{"formula": "half-Heusler YNiSb(110) slab", "case": "spin-restricted", "xc": "r2SCAN meta-GGA", "E_surf [J m⁻²]": 1.36}
{"formula": "Cu₆GeWS₈(110) slab", "sg": "#216", "xc": "r2SCAN meta-GGA", "remark": "may be polar", "E_surf [J m⁻²]": 0.83}
{"formula": "MgAl₂(CN₂)₄(101̄1) slab", "sg": "#166", "xc": "r2SCAN+rVV10", "remark": "may be polar", "E_surf [J m⁻²]": 0.72}
{"formula": "copper iron sulfide(001) slab", "sg": "#122", "xc": "r2SCAN meta-GGA", "remark": "may be polar", "E_surf [J m⁻²]": 0.81}
{"formula": "cobalt monoboride(011̄2) slab", "sg": "#166", "case": "spin-restricted", "xc": "r2SCAN meta-GGA", "E_surf [J m⁻²]": 2.27}
{"formula": "AgCuFeAlTe₄(011) slab", "sg": "#25", "xc": "r2SCAN+rVV10", "remark": "may be polar", "E_surf [J m⁻²]": 0.47}
{"formula": "MnCr₂VTe₆(21̄1̄1) slab", "sg": "#163", "xc": "r2SCAN meta-GGA", "E_surf [J m⁻²]": 0.53}
{"formula": "CsZr₃F₁₃(101̄0) slab", "sg": "#186", "xc": "r2SCAN meta-GGA", "E_surf [J m⁻²]": 0.47}
{"formula": "Li₁₁Ni₁₃O₃₂(011̄2) slab", "sg": "#155", "xc": "r2SCAN meta-GGA", "E_surf [J m⁻²]": 1.55}
{"formula": "V₄AlC₄(130) slab", "sg": "#87", "xc": "DFT (PBEsol)", "E_surf [J m⁻²]": 1.76}
{"formula": "AgCuAl₂S₄(101) slab", "sg": "#82", "xc": "r2SCAN meta-GGA", "E_surf [J m⁻²]": 0.54}
{"formula": "SmMo2Fe10", "sg": "Immm", "case": "(010) surface", "xc": "r2SCAN meta-GGA", "E_surf [J m⁻²]": 2.31}
{"formula": "Na₄Ga₂S₅(102̄) slab", "sg": "#14", "xc": "r2SCAN meta-GGA", "E_surf [J m⁻²]": 0.26}
{"formula": "Mn₂₂IrB₆(110) slab", "sg": "#225", "xc": "r2SCAN meta-GGA", "E_surf [J m⁻²]": 2.23}
{"formula": "indium monoselenide(100) slab", "sg": "#88", "xc": "r2SCAN+rVV10", "remark": "perhaps lowered by a distortion", "E_surf [J m⁻²]": 0.23}
{"formula": "NbTe₅(010) slab", "sg": "#63", "xc": "r2SCAN+rVV10", "E_surf [J m⁻²]": 0.14}
{"formula": "Co2Pd", "sg": "P-3m1", "case": "(01-11) surface", "xc": "r2SCAN meta-GGA", "E_surf [J m⁻²]": 1.62}
{"formula": "Cu₄ZrTi₂O₈(110) slab", "sg": "#10", "xc": "r2SCAN meta-GGA", "E_surf [J m⁻²]": 0.81}
{"formula": "Li₂Ca₂NdYF₁₂(011̄2) slab", "sg": "#143", "xc": "r2SCAN meta-GGA", "E_surf [J m⁻²]": 0.72}
{"formula": "Ni₄PtCu(111) slab", "sg": "#38", "xc": "r2SCAN meta-GGA", "E_surf [J m⁻²]": 2.17}
{"formula": "Ca₃Hf₂O₇(110) slab", "sg": "#36", "xc": "r2SCAN meta-GGA", "E_surf [J m⁻²]": 1.25}
{"formula": "Co3Ni4Pt", "sg": "Pmmm", "case": "(010) surface", "xc": "r2SCAN meta-GGA", "E_surf [J m⁻²]": 2.47}
{"formula": "Sr₂CaSi₂O₇(110) slab", "sg": "#113", "xc": "r2SCAN meta-GGA", "E_surf [J m⁻²]": 1.02}
{"formula": "Be₃Al₂C₃(011̄1) slab", "sg": "#156", "xc": "r2SCAN meta-GGA", "remark": "may be polar", "E_surf [J m⁻²]": 2.00}